Computed values

| compound | space group | theory | bulk modulus [GPa] |
|---|---|---|---|
| Ca3Ir4Si4 | I-43m | r²SCAN | 145 |
| Sr5Pd2In | I4/mcm | r²SCAN | 30 |
| Ca2Zn3Al5 | Ibam | r²SCAN | 66 |
| Sc2NiIr3Si4 | P-4m2 | r²SCAN | 188 |
| ScHfCoCu | F-43m | r²SCAN | 121 |
| ordered SrPt2Ga0.5Al1.5 | P-4m2 | r²SCAN | 105 |
| Hf2Co2In | Immm | r²SCAN | 141 |
| V2CrCoIr2Al2 | P-4m2 | r²SCAN | 209 |